crystal; space group; system; theory; substitutional energy [eV]
monoclinic Bi2Sc3Se; C2/m; Mo-for-Bi substitution (site 2 of 3), substituted fraction x = 1/12; MACE-MPA-0 (machine-learned potential); 2.62